G0W0@ωB97X-D3(BJ)//ωB97X-D3(BJ) predicts that gaseous CoCl2(py) (name: dichloro(pyridine)cobalt) (remark: not checked against measurements) has an EB of occupied level 13 (numbered from the HOMO, degenerate levels grouped) of 11.7 eV, an EB of occupied level 14 (numbered from the HOMO, degenerate levels grouped) of 11.8 eV, an EB of occupied level 15 (numbered from the HOMO, degenerate levels grouped) of 11.8 eV, an EB of occupied level 16 (numbered from the HOMO, degenerate levels grouped) of 12.3 eV, an EB of occupied level 17 (numbered from the HOMO, degenerate levels grouped) of 12.3 eV and an EB of occupied level 18 (numbered from the HOMO, degenerate levels grouped) of 12.9 eV.
G0W0@ωB97X-D3(BJ)//ωB97X-D3(BJ) predicts that gaseous IrF(CO)2 (name: dicarbonylfluoroiridium) (remark: not checked against measurements) has an EB of occupied level 13 (numbered from the HOMO, degenerate levels grouped) of 19.9 eV, an EB of occupied level 14 (numbered from the HOMO, degenerate levels grouped) of 20.7 eV, an EB of occupied level 15 (numbered from the HOMO, degenerate levels grouped) of 35.1 eV and an EB of occupied level 16 (numbered from the HOMO, degenerate levels grouped) of 35.5 eV.
G0W0@ωB97X-D3(BJ)//ωB97X-D3(BJ) gives gaseous MoCp2F2 (name: bis(cyclopentadienyl)difluoromolybdenum) (remark: not checked against measurements) an EB of occupied level 13 (numbered from the HOMO, degenerate levels grouped) of 13.9 eV, an EB of occupied level 14 (numbered from the HOMO, degenerate levels grouped) of 14.5 eV, an EB of occupied level 15 (numbered from the HOMO, degenerate levels grouped) of 14.5 eV, an EB of occupied level 16 (numbered from the HOMO, degenerate levels grouped) of 18.1 eV, an EB of occupied level 17 (numbered from the HOMO, degenerate levels grouped) of 18.4 eV and an EB of occupied level 18 (numbered from the HOMO, degenerate levels grouped) of 18.9 eV.
G0W0@ωB97X-D3(BJ)//ωB97X-D3(BJ) gives gaseous AlH2(NEtMe2) (name: (ethyldimethylamine)dihydridoaluminium) (remark: not checked against measurements) an EB of occupied level 13 (numbered from the HOMO, degenerate levels grouped) of 15.0 eV, an EB of occupied level 14 (numbered from the HOMO, degenerate levels grouped) of 15.7 eV, an EB of occupied level 15 (numbered from the HOMO, degenerate levels grouped) of 16.5 eV, an EB of occupied level 16 (numbered from the HOMO, degenerate levels grouped) of 17.2 eV, an EB of occupied level 17 (numbered from the HOMO, degenerate levels grouped) of 17.6 eV and an EB of occupied level 18 (numbered from the HOMO, degenerate levels grouped) of 20.3 eV.
G0W0@ωB97X-D3(BJ)//ωB97X-D3(BJ) gives gaseous Mo(CO)5(PH3) (name: pentacarbonyl(phosphine)molybdenum) (remark: not checked against measurements) an EB of occupied level 13 (numbered from the HOMO, degenerate levels grouped) of 34.4 eV.
G0W0@ωB97X-D3(BJ)//ωB97X-D3(BJ) gives gaseous Hf(NHtBu)(OMe)3 (name: (tert-butylamido)trimethoxohafnium) (remark: not checked against measurements) an EB of occupied level 13 (numbered from the HOMO, degenerate levels grouped) of 15.1 eV, an EB of occupied level 14 (numbered from the HOMO, degenerate levels grouped) of 15.1 eV, an EB of occupied level 15 (numbered from the HOMO, degenerate levels grouped) of 15.4 eV, an EB of occupied level 16 (numbered from the HOMO, degenerate levels grouped) of 15.4 eV, an EB of occupied level 17 (numbered from the HOMO, degenerate levels grouped) of 15.9 eV and an EB of occupied level 18 (numbered from the HOMO, degenerate levels grouped) of 18.0 eV.
G0W0@ωB97X-D3(BJ)//ωB97X-D3(BJ) predicts that gaseous CrO2(NMe2)2 (name: bis(dimethylamido)dioxochromium) (remark: not checked against measurements) has an EB of occupied level 13 (numbered from the HOMO, degenerate levels grouped) of 14.2 eV, an EB of occupied level 14 (numbered from the HOMO, degenerate levels grouped) of 15.6 eV, an EB of occupied level 15 (numbered from the HOMO, degenerate levels grouped) of 15.8 eV, an EB of occupied level 16 (numbered from the HOMO, degenerate levels grouped) of 16.1 eV, an EB of occupied level 17 (numbered from the HOMO, degenerate levels grouped) of 16.3 eV and an EB of occupied level 18 (numbered from the HOMO, degenerate levels grouped) of 20.4 eV.
G0W0@ωB97X-D3(BJ)//ωB97X-D3(BJ) gives gaseous TeO2Br (name: bromodioxotellurium) (remark: not checked against measurements) an EB of occupied level 13 (numbered from the HOMO, degenerate levels grouped) of 14.6 eV, an EB of occupied level 14 (numbered from the HOMO, degenerate levels grouped) of 14.9 eV, an EB of occupied level 15 (numbered from the HOMO, degenerate levels grouped) of 19.3 eV, an EB of occupied level 16 (numbered from the HOMO, degenerate levels grouped) of 19.9 eV, an EB of occupied level 17 (numbered from the HOMO, degenerate levels grouped) of 25.3 eV and an EB of occupied level 18 (numbered from the HOMO, degenerate levels grouped) of 28.6 eV.
G0W0@ωB97X-D3(BJ)//ωB97X-D3(BJ) predicts that gaseous Mo(acac) (name: (acetylacetonato)molybdenum) (remark: not checked against measurements; a ground state's spin is unsure) has an EB of occupied level 13 (numbered from the HOMO, degenerate levels grouped) of 14.1 eV, an EB of occupied level 14 (numbered from the HOMO, degenerate levels grouped) of 14.5 eV, an EB of occupied level 15 (numbered from the HOMO, degenerate levels grouped) of 14.7 eV, an EB of occupied level 16 (numbered from the HOMO, degenerate levels grouped) of 15.2 eV, an EB of occupied level 17 (numbered from the HOMO, degenerate levels grouped) of 15.4 eV and an EB of occupied level 18 (numbered from the HOMO, degenerate levels grouped) of 16.3 eV.
G0W0@ωB97X-D3(BJ)//ωB97X-D3(BJ) gives gaseous Mo(vtms)(CO)4 (name: tetracarbonyl(vinyltrimethylsilane)molybdenum) (remark: not checked against measurements; a structure keeps a stray imaginary mode) an EB of occupied level 13 (numbered from the HOMO, degenerate levels grouped) of 15.4 eV, an EB of occupied level 14 (numbered from the HOMO, degenerate levels grouped) of 15.6 eV, an EB of occupied level 15 (numbered from the HOMO, degenerate levels grouped) of 16.7 eV, an EB of occupied level 16 (numbered from the HOMO, degenerate levels grouped) of 17.8 eV, an EB of occupied level 17 (numbered from the HOMO, degenerate levels grouped) of 18.3 eV and an EB of occupied level 18 (numbered from the HOMO, degenerate levels grouped) of 18.7 eV.
G0W0@ωB97X-D3(BJ)//ωB97X-D3(BJ) predicts that gaseous CF2BrCF2Br (name: 1,2-dibromotetrafluoroethane) has an EB of occupied level 13 (numbered from the HOMO, degenerate levels grouped) of 19.3 eV and an EB of occupied level 14 (numbered from the HOMO, degenerate levels grouped) of 19.8 eV.
G0W0@ωB97X-D3(BJ)//ωB97X-D3(BJ) predicts that gaseous MoCp2(OMe) (name: bis(cyclopentadienyl)(methoxo)molybdenum) (remark: not checked against measurements) has an EB of occupied level 13 (numbered from the HOMO, degenerate levels grouped) of 12.5 eV, an EB of occupied level 14 (numbered from the HOMO, degenerate levels grouped) of 13.1 eV, an EB of occupied level 15 (numbered from the HOMO, degenerate levels grouped) of 13.5 eV, an EB of occupied level 16 (numbered from the HOMO, degenerate levels grouped) of 13.9 eV, an EB of occupied level 17 (numbered from the HOMO, degenerate levels grouped) of 13.9 eV and an EB of occupied level 18 (numbered from the HOMO, degenerate levels grouped) of 14.0 eV.